Calculated properties

r2SCAN+D3(BJ) predicts that neutral hydrogen in an interstitial position (H_i) in Ca2I6Pb (#162) (27-atom cell, from the pure elements) has an E_f of 2.12 eV.

PET-OMat-S (machine-learned potential) predicts that neutral hafnium on the germanium site (Hf_Ge) (6-fold site) in Fe4Ge4Hf2Zr (#12) (33-atom cell, from the pure elements) has an E_f of 1.93 eV.

MACE-MPA-0 (machine-learned potential) gives a neutral Ti-on-Ta antisite (site 2 of 2) in TiTa2NbC4 (R3m) (32-atom cell, from the pure elements) an E_f of -0.78 eV.

SevenNet-0 (machine-learned potential) gives a neutral vacant titanium site (Va_Ti) (15-fold site) in Ni2Si3Ti3 (#63) (48-atom cell, from the pure elements) an E_f of 2.61 eV.

optPBE-vdW predicts that a neutral vacant palladium site (Va_Pd) in CoPdZr4 (#124) (24-atom cell, from the pure elements) (remark: doubtful: it includes the strain energy of another functional's geometry) has an E_f of 2.35 eV.

HSE06 predicts that a neutral vacant titanium site (Va_Ti) in Ge2Hf3SiTi3 (#157) (27-atom cell, from the pure elements) (remark: doubtful: it includes the strain energy of another functional's geometry) has an E_f of 3.47 eV.

HSE06 predicts that a neutral vacant hafnium site (Va_Hf) (15-fold site) in CoHf3 (#63) (24-atom cell, Co-rich) (remark: doubtful: it includes the strain energy of another functional's geometry) has an E_f of 2.96 eV.

PET-OMAD-S (machine-learned potential) gives neutral hydrogen in an interstitial position (H_i) in AgPt7 (#225) (32-atom cell, Pt-rich) an E_f of 0.35 eV.

PBEsol gives a neutral vacant silver site (Va_Ag) in silver indium telluride (#115) (32-atom cell, from the pure elements) an E_f of 0.48 eV.

HSE06 predicts that neutral bismuth on the arsenic site (Bi_As) in AsBiPd5 (#123) (28-atom cell, from the pure elements) (remark: doubtful: it includes the strain energy of another functional's geometry) has an E_f of 1.24 eV.

rVV10 predicts that a neutral vacant selenium site (Va_Se) (next to 1 Nb and 2 Ta) in Nb2Se8TaW (#25) (24-atom cell, from the pure elements) has an E_f of 2.19 eV.

PBEsol gives a neutral vacant titanium site (Va_Ti) in GeO4Ti (#109) (48-atom cell, from the pure elements) an E_f of 15.12 eV.

SevenNet-l3i5 (machine-learned potential) predicts that a neutral vacant bismuth site (Va_Bi) (site 2 of 2) in AsBi2SbSc4 (#10) (32-atom cell, from the pure elements) has an E_f of 2.06 eV.

SCAN gives a neutral platinum interstitial (Pt_i) in GaMgPt2 (#194) (32-atom cell, from the pure elements) (remark: doubtful: it includes the strain energy of another functional's geometry) an E_f of -1.11 eV.

vdW-DF2 gives neutral hydrogen in an interstitial position (H_i) in CaO6Pb2Pt (#65) (30-atom cell, from the pure elements) (remark: doubtful: it includes the strain energy of another functional's geometry) an E_f of 0.08 eV.

PBEsol predicts that a neutral He interstitial in BaPt4In (F-43m) (24-atom cell, from the pure elements) has an E_f of 2.49 eV.

TPSS predicts that a neutral vacant oxygen site (Va_O) (site 3 of 3) in CaMg3O4 (#47) (32-atom cell, from the pure elements) (remark: doubtful: it includes the strain energy of another functional's geometry) has an E_f of 6.74 eV.

MACE-MPA-0 (machine-learned potential) gives a neutral Mg-on-Ir antisite in Mg3ZrIr4 (P4/mmm) (32-atom cell, from the pure elements) an E_f of 0.82 eV.

r2SCAN+SOC predicts that a neutral vacant sulfur site (Va_S) (2-fold site) in FHfS2Tl (#11) (30-atom cell, from the pure elements) (remark: doubtful: it includes the strain energy of another functional's geometry) has an E_f of 4.12 eV.

TM gives a neutral Cd-on-In antisite in spinel CdIn2Se4 (Fd-3m) (28-atom cell, from the pure elements) (remark: doubtful: it includes the strain energy of another functional's geometry) an E_f of 1.19 eV.

MACE-MPA-0 (machine-learned potential) predicts that a neutral vacant arsenic site (Va_As) (site 1 of 7) in Al4As7Ga4Sb (#8) (32-atom cell, from the pure elements) has an E_f of 2.89 eV.

LDA gives a neutral O vacancy in IrCoPbO6 (P312) (27-atom cell, from the pure elements) (remark: doubtful: it includes the strain energy of another functional's geometry) an E_f of 3.15 eV.

PET-MAD-S 1.6 (machine-learned potential) predicts that neutral niobium on the zirconium site (Nb_Zr) in IrMoNbZr (#216) (32-atom cell, from the pure elements) has an E_f of 0.40 eV.

BEEF-vdW gives neutral niobium on the scandium site (Nb_Sc) in Ba3NbO9Sc2 (#164) (30-atom cell, from the pure elements) (remark: doubtful: it includes the strain energy of another functional's geometry) an E_f of -2.77 eV.